DFT results

r2SCAN on HSE06 geometries predicts that a N_O center in sapphire (Al2O3) (charge +2, spin 1/2, about C1 symmetry, nucleus: Al with 5 O at 1.83 to 1.96 Å and 1 N at 2.11 Å, 2.11 Å from the atom with the most spin) has a quadrupole coupling constant C_Q(²⁷Al) of 4.53 MHz and a Voronoi spin population of the atom of 0.003 electrons.